Calculated properties

## LaRu4B4 [P4_2/n], substitutional Ca impurity at the La site, substitution level 1/4
MACE-MPA-0 (machine-learned potential) results
substitution energy: 0.9 eV

## Si11C [P-4m2], neutral missing Si atom (site 5 of 6), 48-site supercell
AM05 results
density of states within about 0.4 eV of the Fermi level: 0.137 states/eV per atom

## Sr3ZnN [R-3m], substitutional Al impurity at the Zn site, substitution level 1/7
r2SCAN+rVV10 results
substitution energy: -0.2 eV

## ordered Hg0.5Zn0.5S0.75Te0.25 [P3m1], (11-20) surface plane, 4.0-Å-thick slab
DFT-r2SCAN results
surface energy: 0.1 J/m2

## corundum-type dititanium trioxide [R-3c], substitutional H impurity at the O site, 16.7% H doping
MS0 results
remark: doubtful: the average over energy may be far from the value at the Fermi level itself, and can even change the other way
density of states within about 0.4 eV of the Fermi level: 0.457 states/eV per atom

## NaTaOCl4, neutral missing Ta atom in a sheet, 28-site supercell
DFT-PBEsol results
work function: 7.4 eV

## MgPdF4 [Cmmm], (010) surface, 13.3 Å film
PBEsol+DMFT results
largest lasting moment of a d shell in the paramagnet: 1.902 μB
largest instantaneous moment of a d shell: 1.928 μB

## ordered PtS0.2Se1.8 [P3m1], neutral missing Se atom (site 7 of 9), 45-site supercell
r2SCAN+D3(BJ) results
mean outward shift of the defect site's first shell of neighbours: 0.010 Å
largest shift of a host atom: 0.135 Å

## Zr2S3 [R-3], neutral H interstitial defect, 40-site supercell
vdW-DF3-opt1 results
density of states within about 0.4 eV of the Fermi level: 0.448 states/eV per atom

## FeAl3Si2 [I4cm]
DFT-PBEsol results
density of states within about 0.4 eV of the Fermi level: 0.244 states/eV per atom

## GeSi3C3Sn [Amm2]
r2SCAN-L results
density of states within about 0.4 eV of the Fermi level: 0.082 states/eV per atom

## BaGe3 [I4/mmm]
vdW-DF2 results
density of states within about 0.4 eV of the Fermi level: 0.429 states/eV per atom

## Mn3Pd7 [C2/m]
DFT-HSE06 results
remark: not the ground state; doubtful: it includes the strain energy of another functional's geometry
formation energy: -0.6 eV/atom

## Ru3Ir2Co [P-3m1], (10-10) surface plane, 9.2-Å-thick slab
DFT-PBEsol results
surface energy: 3.2 J/m2

## Ti2TaMoPt4Al8 [Fmm2]
AM05 results
remark: doubtful: it includes the strain energy of another functional's geometry
energy of mixing from TiMoPt2Al4 and TiTaPt2Al4 in the Pmm2 structure: 1.607 meV/atom

## ordered Cd0.5Zn0.5S0.75Se0.25 [R3m], (11-20) surface plane, 6.0-Å-thick slab
DFT (LDA) results
remark: doubtful: it includes the strain energy of another functional's geometry
surface energy: 0.6 J/m2

## Sr2Ni2As2N [C2/m], (010) surface plane, 5.9-Å-thick slab
DFT-PBEsol results
density of states within about 0.2 eV of the Fermi level: 0.672 states/eV per atom

## Y3Rh2NiIn3 [P-62m], (10-10) surface, 12.8 Å film
DFT (LDA) results
remark: doubtful: it includes the strain energy of another functional's geometry
surface energy: 1.7 J/m2

## Y3GaN [Cmcm]
DFT-r2SCAN results
lattice constant a: 3.646 Å
lattice constant b: 12.47 Å
lattice constant c: 9.476 Å

## ordered Cd0.4Zn0.6S0.8Se0.2 [I-4m2]
DFT-PBEsol results
remark: doubtful
mean electronic relative permittivity: 6.512
long-wavelength refractive index (mean over directions): 2.552

## Y2PdGa [Fm-3m]
DFT (LDA) results
elastic constant C44: 36.81 GPa
Poisson's ratio (Hill average): 0.378
longitudinal speed of sound in a polycrystal: 4.225 km/s
transverse speed of sound in a polycrystal: 1.872 km/s
elastic Debye temperature: 228.4 K

## IrInO4 [I41md], neutral Ir vacancy, 24-atom cell
TM results
density of states within about 0.4 eV of the Fermi level: 0.549 states/eV per atom

## BeGaSiN3 [Cc]
DFT-r2SCAN results
bulk modulus: 219 GPa

## MnPd2Ga [I4/mmm], (100) surface, 5.9 Å film
PBEsol+DMFT results
largest lasting moment of a d shell in the paramagnet: 4.074 μB
largest instantaneous moment of a d shell: 4.127 μB

## ordered Hg0.5Zn0.5S [Pmn2_1], (100) surface plane, 9.8-Å-thick slab
PET-MAD-S 1.6 (machine-learned potential) results
surface energy: 0.3 J/m2

## La5Sn2O12 [C2/m], substitutional Al impurity at the Sn site, substitution level 1/4
DFT-r2SCAN results
remark: doubtful
substitution energy: -1.1 eV

## LiBa3Ru2O9 [P-3m1], neutral missing Ba atom (site 1 of 2), 30-site supercell
DFT-r2SCAN results
mean outward shift of the defect site's first shell of neighbours: 0.007 Å
largest shift of a host atom: 0.483 Å

## Y4ZnPdAu2Al8 [Cm]
PET-MAD-S 1.6 (machine-learned potential) results
bulk modulus: 88 GPa

## Nb5Se4 [I4/m], substitutional Sn impurity at the Nb site (12-fold site), substitution level 1/15
DFT-r2SCAN results
substitution energy: 2.1 eV

## WOF3, free-standing 2D crystal
DFT-HSE06 results
work function: 5.2 eV

## SrYBS4 [P2_1/m], neutral S antisite on the B site, vs. pure elements, 28 atoms/cell
DFT-HSE06 results
remark: doubtful: it includes the strain energy of another functional's geometry
formation energy: 4.2 eV

## Mn10Ge3Si3 [P-62m], neutral N interstitial, 32-atom cell
DFT-r2SCAN results
largest shift of a host atom: 0.080 Å